Simulation summary

r²SCAN gives a substitutional S impurity at the N site in Ta4Al2CN [P-3m1, trigonal] (1 in 4) a DOS near EF (about ±0.4 eV) of 0.360 states/eV per atom.
PBEsol+SOC predicts that the Fe9PtPd2 (0001) surface [P-3m1, trigonal] (6.4 Å film) has a WF of 4.90 eV.
MACE-MPA-0 (machine-learned potential) predicts that Si substituting for Al (next to 1 Al and 3 Te) in GaAl2Te3 [C2/m] (1 in 12) (remark: doubtful: it includes the strain energy of another functional's geometry) has a substitution energy E_sub of 0.84 eV.
r²SCAN gives MgSn3PbSe5 [Cm, monoclinic] a MgPb4Se5–MgSn4Se5 mixing energy (C2/m endmembers as reference) of 1.222 meV atom⁻¹.
HSE06 gives a substitutional Ag impurity at the Ge site in alpha-cristobalite GeO2 (1 in 8) (remark: doubtful: it includes the strain energy of another functional's geometry) a substitution energy E_sub of 9.04 eV.
HSE12s predicts that a slab cut parallel to the (100) plane of TiWCu (about 8 Å thick (on the ordered crystal's own axes), with Ag for the outermost Cu) has a DOS near EF (about ±0.2 eV) of 0.484 states/eV per atom, an electron spin polarization in an energy window around EF of 24.71 % and a largest atomic spin magnetic moment of 1.135 μ_B.
PET-OMAD-S (machine-learned potential) gives the HfNiGe2 (100) surface [Pmn2_1, orthorhombic] (5.8 Å film) a surface formation energy of 1.39 J/m2.
r²SCAN predicts that the Zr2TiN (100) surface [Immm, orthorhombic] (6.6 Å film) has a WF of 2.88 eV.
r2SCAN+rVV10 predicts that Ca2PbBr6 [P-31m] has an average volume per atom of 33.4 Å^3/atom.
BLYP gives GeSi5C2 [P3m1] a DOS near EF (about ±0.2 eV) of 0.188 states/eV per atom.
r²SCAN gives the ordered CaS0.8Se0.2 (010) surface [C2/m, monoclinic] (4.0 Å film) an electron affinity χ of 1.85 eV.
r²SCAN gives La4Bi2AsN2 [C2/m, monoclinic] a DOS near EF (about ±0.4 eV) of 0.311 states/eV per atom.
r²SCAN gives a neutral vacancy on the Ni sublattice in ScNi2Si [P6_3/mmc, hexagonal] (32-atom cell, from the pure elements) a defect formation enthalpy ΔHf of 1.47 eV.
PET-OMAD-S (machine-learned potential) predicts that ordered CuS0.5Te0.5 [I-42d, tetragonal] has a B0 of 76 GPa.
HSE06 predicts that neutral Cu at an interstitial site in Cd2ZnTe3 [P1, triclinic] (36-atom cell) has a calculated maximum gap around the Fermi energy of 1.469 eV and a calculated occupied-unoccupied gap of 0.000 eV.
HSE12s predicts that a substitutional Bi impurity at the Cr site in 2H-CrS2 (1 in 8) (remark: doubtful: the moment doesn't fit the electron count, so bands are partly filled on this k-mesh) has a calculated occupied-unoccupied gap of 0.000 eV, a net μ_spin per cell of 15.5 μ_B and a largest atomic spin magnetic moment of 3.019 μ_B.
HSE12s predicts that the Ti3CN2 (100) surface [P4/nmm, tetragonal] (6.0 Å film) has a DOS near EF (about ±0.2 eV) of 0.379 states/eV per atom.
r2SCAN+rVV10 gives a substitutional As impurity at the Te site (site 2 of 2) in ordered WSSe0.5Te0.5 [P3m1, trigonal] (1 in 6) a cell length a of 3.261 Å, a lattice constant c of 26.32 Å, an average nearest-neighbor distance at the 3-coordinate dopant site of 2.549 Å and a ΔV/V (per-atom volumes) of -1.159 %.
PBEsol gives BaPdGa [P6_3/mmc, hexagonal] an E_form of -0.57 eV per atom.
r2SCAN+D3(BJ) predicts that a neutral Au-on-Zn antisite in Mg2Sc2Au2AgZn [P-4m2, tetragonal] (32-atom cell) has a DOS near EF (about ±0.4 eV) of 0.489 states/eV per atom.
PET-OMat-S (machine-learned potential) predicts that Ca substituting for Gd (site 2 of 3) in monoclinic Gd2O3 [C2/m] (1 in 12) has a substitution energy E_sub of 2.18 eV.
HISS gives the Zr6N2O (001) surface [Pnnm, orthorhombic] (14.6 Å film) a WF of 2.88 eV.
PBEsol predicts that a substitutional Ca impurity at the Gd site in GdCu4In [F-43m, cubic] (1 in 4) (remark: doubtful) has a net μ_spin per cell of 21 μ_B and a largest atomic spin magnetic moment of 6.784 μ_B.
LAK gives a neutral vacancy on the O sublattice (next to 2 Ge and 1 Pd) in a sheet of Pd2GeO6 (27-atom cell) (remark: doubtful) an electron affinity χ of 6.20 eV.
PBEsol predicts that the (100) surface of Sc2Te3 [Fddd] (6.1 Å film) has an ionization potential (IP) of 4.72 eV.
vdW-DF3-opt1 gives a substitutional W impurity at the Mo site (site 2 of 3) in Mo5Ir4Rh [P4/mmm, tetragonal] (20% W) a DOS near EF (about ±0.4 eV) of 0.618 states/eV per atom.
HISS predicts that a substitutional S impurity at the P site (site 2 of 2) in CsP2H3O6 [P-1, triclinic] (1 in 4) has a calculated occupied-unoccupied gap of 3.131 eV, a net μ_spin per cell of 1 μ_B and a largest atomic spin magnetic moment of 0.101 μ_B.
vdW-DF2 gives the (100) surface of K2NaNbO4 [I-4] (8.6 Å film) an ionization potential (IP) of 4.47 eV.
r²SCAN predicts that the LaPt4CuGa2 (11-20) surface [R-3m, rhombohedral] (10.6 Å film) has a surface formation energy of 1.34 J/m2.
r²SCAN gives the (10-10) surface of CoCuSn2 [P-3m1] (10.3 Å film) a surface formation energy of 1.17 J/m2.
optPBE-vdW predicts that the (100) surface of Ba2Cu3O5 [Cmmm] (7.9 Å film) has a DOS near EF (about ±0.2 eV) of 0.783 states/eV per atom.
SG4 predicts that a substitutional Cd impurity at the Ag site in Ca2Pd3AgAs4 [P-4m2, tetragonal] (1 in 4) has a DOS near EF (about ±0.4 eV) of 0.341 states/eV per atom.